Simulation summary

Formula & Symmetry & Method & Remark & Computed electronic band gap [eV] \\
\hline
Mg2ZnSeS2 & Cmc21 & HSE06 hybrid DFT & - & 3.81 \\
Na2ZnSi3O8 & P21 & HSE06 hybrid DFT & - & 5.92 \\
Li2RuF6 & P42/mnm & GW (G0W0@r2SCAN) & - & 3.96 \\
CsCmNb2O7 & Pmc21 & HSE06 hybrid DFT & - & 3.67 \\
KGd2AgS4 & Cmcm & HSE06 hybrid DFT & - & 2.24 \\
CsTlHgBr6 & P312 & HSE06 hybrid DFT & - & 2.54 \\
KNiNpSe3 & P21/m & HSE06 hybrid DFT & - & 0.00 \\
RbCoInF6 & C2/c & r2SCAN+U & - & 2.80 \\
Ca2AgTaO6 & P21/m & HSE06 hybrid DFT & - & 1.67 \\
TbY3V4O16 & C222 & r2SCAN meta-GGA & 4f levels left out & 3.34 \\
Rb3Bi(PO4)2 & P-3m1 & HSE06 hybrid DFT & - & 5.23 \\
Ce3TaO6Br3 & P63/m & HSE06 hybrid DFT & - & 0.00 \\